Calculated properties

When ZrK₂Cl₄Br₂ (#87) is calculated with SevenNet-0 (machine-learned potential), the stiffness matrix element C44 is 3.54 GPa, the Hill-averaged Poisson ratio is 0.318, the polycrystalline P-wave velocity is 2.053 km/s, the shear sound speed (polycrystalline) is 1.061 km/s and the Θ_D (elastic) is 110.8 K.
We ran PET-OMat-S (machine-learned potential) on Cu₈Nb (#139) and found that its stiffness matrix element C44 is 74.32 GPa, its Hill-averaged Poisson ratio is 0.389, its polycrystalline P-wave velocity is 4.624 km/s, its shear sound speed (polycrystalline) is 1.968 km/s and its Θ_D (elastic) is 283.6 K.
When Al₂RhNi (#225) is calculated with GAM, the stiffness matrix element C44 is 125.7 GPa and the Hill-averaged Poisson ratio is 0.325.
When Sc₄Ca₃O₉ (#146) is calculated with SevenNet-0+D3(BJ) (machine-learned potential), the stiffness matrix element C44 is 41.29 GPa, the Hill-averaged Poisson ratio is 0.316, the polycrystalline P-wave velocity is 7.788 km/s, the shear sound speed (polycrystalline) is 4.038 km/s and the Θ_D (elastic) is 573.3 K.